First-principles data

MgZnO2 [Cm], Cm order with 50% unlike pairs | SevenNet-0 (machine-learned potential) | total energy minus that of the Cm configuration in which 56% of pairs are unlike 0.033 meV/atom